Calculated properties

At the DFT (r2SCAN) level, Co3AgN (Pm-3m) shows a formation energy of 0.1 eV/atom.

At the DFT (r2SCAN) level, the V-Ru-Pt compound VRuPt (#44) shows a magnetic moment of 0.0 μB/atom.